Simulation summary

crystal, space group, case, functional, remark, result
Al₂Zn₂O₅, P6₃/mmc, under 4 GPa, DFT-PBEsol, -, direction-averaged hole mass mh (harmonic mean) 1.154 m_0
CuAg₃I₄, P4̄3m, biaxially strained by +1.6% in the (110) plane, GFN1-xTB (tight binding), -, direction-averaged hole mass mh (harmonic mean) 0.851 m_0; E_strain 2.940 meV atom⁻¹; average of the two in-plane principal stresses (tension taken as positive) 0.873 GPa
alpha-trisilicon tetranitride, P31c, biaxially strained by +0.5% in the (112̄0) plane, DFT-PBEsol, doubtful, direction-averaged hole mass mh (harmonic mean) 1.389 m_0
ordered GaSe₀.₁₂₅S₀.₈₇₅, P3m1, -, PBE+D3(BJ), -, direction-averaged hole mass mh (harmonic mean) 0.387 m_0
ordered MoS₀.₇₅SeTe₀.₂₅, Cm, uniaxial [010] strain of +1.6%, GFN1-xTB (tight binding), -, direction-averaged hole mass mh (harmonic mean) 2.099 m_0
AgLiP₂S₆, C2, biaxially strained by -1% in the (010) plane, GLLB-SC, doubtful, direction-averaged hole mass mh (harmonic mean) 1.018 m_0
ordered Sb₂S₁.₅Te₁.₅, -, ultrathin sheet, PBE+D3(BJ), doubtful, direction-averaged hole mass mh (harmonic mean) 0.413 m_0
Y7AlN8, Cm, -, DFT-PBEsol, -, direction-averaged hole mass mh (harmonic mean) 0.447 m_0